First-principles data

KTiF2Cl2 [P4/mmm], neutral K vacancy, 24-atom cell
functional: DFT (r2SCAN)
spin polarisation near the Fermi level: 98.64 %
M_tot per cell: 3 Bohr magnetons
maximum spin magnetic moment on a single atom: 0.591 Bohr magnetons

CaFe4Sb12 [Im-3], Cd substituting for Sb, 1 in 24
functional: DFT-LDA
remark: doubtful: the result may owe much to the strain of another method's geometry
spin polarisation near the Fermi level: -38.94 %
M_tot per cell: 4.791 Bohr magnetons
maximum spin magnetic moment on a single atom: 1.211 Bohr magnetons

Ag5Cu3 [C2/m], Co substituting for Cu (12-fold site), 1 in 9
functional: hybrid DFT (HSE06)
spin polarisation near the Fermi level: -1.75 %
M_tot per cell: 1.977 Bohr magnetons
maximum spin magnetic moment on a single atom: 2.001 Bohr magnetons

orthorhombic HfCrAl4 [Pmma], (0 0 1) surface, d_slab = 6.6 Å
functional: DFT (PBEsol)
remark: doubtful
spin polarisation near the Fermi level: 31.36 %

AuCu3-type USn3, (1 1 1) surface, d_slab = 7.9 Å
functional: hybrid DFT (HSE06)
remark: not the ground state
spin polarisation near the Fermi level: -2.70 %
maximum spin magnetic moment on a single atom: 2.510 Bohr magnetons

tetragonal CoNi2 [I4_1/amd], (0 0 1) surface, d_slab = 10.3 Å
functional: BEEF-vdW
remark: doubtful
spin polarisation near the Fermi level: -73.62 %

tetragonal FePt2Ni [I-4m2], (1 0 0) surface, d_slab = 5.6 Å
functional: hybrid DFT (HSE06)
remark: doubtful
spin polarisation near the Fermi level: -7.41 %

tetragonal FeCo2Ga4 [I4/mmm], neutral antisite Fe on the Ga sublattice (Fe_Ga), calculated in a cell of 28 atoms
functional: DFT (PBEsol)
spin polarisation near the Fermi level: -3.37 %

LaFeSi2 [Cmcm], (100) surface, 10.3 Å film
functional: DFT (r2SCAN)
remark: doubtful
spin polarisation near the Fermi level: -7.52 %

MgCu2O3 [Pmmn], Fe substituting for Mg, 1 in 8
functional: DFT-LDA
spin polarisation near the Fermi level: -5.76 %
M_tot per cell: 3.881 Bohr magnetons
maximum spin magnetic moment on a single atom: 3.629 Bohr magnetons

trigonal ZrNbMn4 [P-3m1]
functional: DFT (r2SCAN)
remark: doubtful
spin polarisation near the Fermi level: 10.87 %
maximum spin magnetic moment on a single atom: 3.352 Bohr magnetons
polycrystalline Poisson's ratio ν (Hill average): 0.112
longitudinal sound velocity vl (polycrystalline): 5.446 km s⁻¹
polycrystalline transverse sound velocity: 3.599 km s⁻¹
elastic Debye temperature θD: 469.0 K

orthorhombic Ru2Ni3Pt5Pd2 [Imm2]
functional: hybrid DFT (HSE06)
spin polarisation near the Fermi level: -26.56 %
maximum spin magnetic moment on a single atom: 2.041 Bohr magnetons

hexagonal FeCo5 [P-62m], (10-10) surface, d_slab = 3.7 Å
functional: DFT (r2SCAN)
remark: doubtful
spin polarisation near the Fermi level: -75.80 %

hexagonal ScTiNi [P-62m], vanadium replacing Ti, 1 out of 9
functional: hybrid DFT (HSE06)
spin polarisation near the Fermi level: 4.38 %
M_tot per cell: 0.597 Bohr magnetons
maximum spin magnetic moment on a single atom: 1.945 Bohr magnetons

tetragonal Sc5Co4Sn [P4/mmm], (1 1 0) surface, d_slab = 6.5 Å
functional: DFT (PBEsol)
remark: doubtful
spin polarisation near the Fermi level: -23.16 %
maximum spin magnetic moment on a single atom: 0.414 Bohr magnetons

triclinic Cu2Co2Cl6IBr [P1]
functional: DFT (PBEsol)
remark: doubtful
spin polarisation near the Fermi level: -41.49 %